Computed values

When the (10-10) face of MgPb2Se3 in P-3m1 (10.8 Å thick film) is calculated with SG4, the electron affinity is 3.7 eV. We ran r2SCAN+rVV10 on the (11-20) surface of Ti3NiS6 in R-3 (5.8 Å film) and found that its electron affinity is 5.1 eV. We ran DFT-HSE06 on the (001) face of lithium hexafluorostannate in P4_2/mnm (9.2 Å thick film) and found that its electron affinity is 2.6 eV. We ran OFR2 on a (001)-oriented slab of SrCo4Ge6 (thickness ≈ 8 Å, indices referred to the ordered cell) and found that its electron affinity is 4.3 eV. When a 2D form of antimony sulfide in P-1 (number of layers: 1) is calculated with HSE12s, the electron affinity is 3.0 eV. When the (010) surface of OsTe2 in Pnnm (12.8 Å film) is calculated with r2SCAN+rVV10, the electron affinity is 4.9 eV. When a 2D form of Ga2SeS in Pmn2_1 (number of layers: 1) is calculated with rVV10, the electron affinity is 4.3 eV. When the (11-20) face of Sc2In3N5 in R3m (5.2 Å thick film) is calculated with DFT-HSE06, the electron affinity is 3.4 eV. We ran vdW-DF on the (001) face of calcium metagermanate perovskite in Pnma (10.5 Å thick film) and found that its electron affinity is 4.5 eV. When the (10-10) face of aluminum oxide in P6_3/mmc (10.5 Å thick film) is calculated with DFT-r2SCAN, the electron affinity is 3.2 eV. Measurements on Al2O3 (amorphous) find an electron affinity of 3 eV. We ran DFT-HSE06 on the (100) face of In4AlPSb4 in Imm2 (8.9 Å thick film) and found that its electron affinity is 3.7 eV. When a (010)-oriented slab of CaPb2Te3 (about 10 Å thick, with strontium in place of the outermost calcium) is calculated with SCAN+rVV10, the electron affinity is 3.3 eV.